DFT results

tetragonal Ti2C (P42/mnm) / r2SCAN / density 4.54 g/cm³ / energy above competing phases 20 meV/atom / cohesive energy 6.39 eV/atom / states at Fermi level 0.62 per eV per atom
hcp Tl(10-10)/orthorhombic Bi2SiO5(100) interface / r2SCAN+rVV10 (remark: this method failed a lab check: work of separation) / work of separation 0.775 J/m²
paraelectric BaAl2O4(0001)/rocksaline MgMoN2(0001) stack / r2SCAN+rVV10 with HSE06 band edges / valence offset (film less substrate) -5.00 eV / conduction offset (film less substrate) -0.649 eV
monoclinic BaSnS3 (P21/c) / r2SCAN+rVV10 / net magnetic moment 0.00 μB/atom
P41212 Ti5Si4(001) on I4/mmm Ca4As2O(001) / r2SCAN+rVV10 with HSE06 band edges (remark: this method failed a lab check: a barrier's change between two metals on one substrate) / electron barrier 0.643 eV / hole barrier 1.22 eV
L12 ScRh3(100)/orthorhombic Bi2GeO5(100) interface / r2SCAN+rVV10 / shortest distance across 2.02 Å / interface dipole -1.22 eV
Fm-3m Au(111) on Fd-3m Ge(111), fit 3 / r2SCAN+rVV10 / shortest distance across 2.44 Å / interface dipole 0.198 eV
R-3m RbTmS2(0001) on I-42d AgGaSe2(101) / r2SCAN+rVV10 with HSE06 band edges (remark: 4f levels left out) / valence offset (film less substrate) 1.28 eV / conduction offset (film less substrate) 3.07 eV
Pm-3m RuAl(110) on Pnma MoO3(100) / r2SCAN+rVV10 (remark: this method failed a lab check: work of separation) / work of separation 1.39 J/m²
half-Heusler YNiSb(100)/cubic BaSnO3(100) stack / r2SCAN+rVV10 with HSE06 band edges / valence offset (film less substrate) 3.41 eV / conduction offset (film less substrate) 1.23 eV
Al0.5Ti0.5O1.07N0.46 in contact with GaN / dielectric-dependent PBE0 (remark: a learned potential made the glass) / computed insulator gap 4.10 eV
Pb(111)/Ti-terminated Ti2AlN(0001) / r2SCAN+rVV10 / work of separation 2.73 J/m² / work of adhesion (at most twice the metal's surface energy) 0.931 J/m² / contact angle 0 degrees / spacing 2.40 Å
hexagonal ZrNi3(10-10)/cubic PbSe(100) interface, lattice match 3 / r2SCAN+rVV10 (remark: this method failed a lab check: work of separation) / work of separation 2.02 J/m²
cubic PbSe(100)/tetragonal SrTiN2(001) stack / r2SCAN+rVV10 with HSE06 band edges / valence offset (film less substrate) 0.0476 eV / conduction offset (film less substrate) -1.56 eV
OsSn/ZrO2 interface / r2SCAN (remark: a learned potential made the glass) / work function of the parted electrode 4.42 eV / unrelaxed work of separation 0.353 J/m²
orthorhombic Te2SO7(010)/trigonal BaMg2Sb2(10-11) stack / r2SCAN+rVV10 with HSE06 band edges / valence offset (film less substrate) -4.48 eV / conduction offset (film less substrate) -0.822 eV
trigonal CaCd2P2(0001)/cubic Si(111) stack / r2SCAN+rVV10 with HSE06 band edges / valence offset (film less substrate) -0.0531 eV / conduction offset (film less substrate) 0.450 eV
P63/mmc Cd(0001) on R-3m YOF(0001) / r2SCAN+rVV10 (remark: this method failed a lab check: work of separation) / work of separation 0.368 J/m²
B20 PdGa(100)/ferroelectric orthorhombic ZrO2(110) interface, lattice match 2 / r2SCAN+rVV10 (remark: this method failed a lab check: work of separation) / work of separation 1.33 J/m²
cubic ScF3(100)/orthorhombic FeP2(101) stack / r2SCAN+rVV10 with HSE06 band edges / valence offset (film less substrate) -6.05 eV / conduction offset (film less substrate) 1.13 eV
monoclinic SrSiO3(11-1)/tetragonal Ba2HfS4(001) stack / r2SCAN+rVV10 with HSE06 band edges / valence offset (film less substrate) -2.96 eV / conduction offset (film less substrate) 1.88 eV
CsCl-type TmTl(100)/orthorhombic SrHfO3(010) interface / r2SCAN+rVV10 / shortest distance across 2.25 Å / interface dipole 1.76 eV
trigonal La2O2Se(01-11)/triclinic Nb2Se9(001) stack / r2SCAN+rVV10 with HSE06 band edges / valence offset (film less substrate) 0.104 eV / conduction offset (film less substrate) 1.88 eV
tetragonal AlInP2(001) [zincblende (100)]/tetragonal ZrO2(001) interface / r2SCAN+rVV10 / work of separation 0.474 J/m² / shortest distance across 2.24 Å / interface dipole 0.0875 eV